Computed values

Task: estimate the PET-OMAD-S (machine-learned potential) result for orthorhombic Nb<sub>3</sub>Li<sub>2</sub>S<sub>6</sub>Te [Amm2, orthorhombic].
Answer: G<sub>VRH</sub> 22.15 GPa, Young's modulus (Voigt–Reuss–Hill average) 59.48 GPa, Poisson's ratio ν<sub>H</sub> in the Hill approximation 0.343, polycrystalline longitudinal sound velocity 4.579 km s⁻¹, isotropic aggregate V<sub>S</sub> 2.239 km s⁻¹ and Θ<sub>D</sub> (elastic) 279.7 K

Task: estimate the CHGNet 0.3.0 (machine-learned potential) result for trigonal Cd<sub>2</sub>MgO<sub>3</sub> [P3m1, trigonal].
Answer: G<sub>VRH</sub> 13.74 GPa, Young's modulus (Voigt–Reuss–Hill average) 39.16 GPa, second-order elastic constant C<sub>11</sub> 111.1 GPa, second-order elastic constant C<sub>12</sub> 72.73 GPa, second-order elastic constant C<sub>13</sub> 71.59 GPa and second-order elastic constant C<sub>33</sub> 139.6 GPa

Task: estimate the PET-OMat-S+D3(BJ) (machine-learned potential) result for tetragonal ordered MgSn<sub>0.5</sub>Si<sub>0.5</sub>N<sub>2</sub> [I-4, tetragonal].
Answer: G<sub>VRH</sub> 76.62 GPa, Young's modulus (Voigt–Reuss–Hill average) 196.3 GPa, second-order elastic constant C<sub>11</sub> 227.7 GPa, second-order elastic constant C<sub>12</sub> 100.6 GPa, second-order elastic constant C<sub>13</sub> 126.9 GPa and second-order elastic constant C<sub>33</sub> 180.3 GPa

Q: What does GGA-PBEsol give for trigonal AlScCu<sub>2</sub>O<sub>4</sub> [P-3m1, trigonal]?
A: The G<sub>VRH</sub> is 56.46 GPa, the Young's modulus (Voigt–Reuss–Hill average) is 151.5 GPa, the second-order elastic constant C<sub>11</sub> is 230.8 GPa, the second-order elastic constant C<sub>13</sub> is 108.0 GPa and the second-order elastic constant C<sub>33</sub> is 476.5 GPa.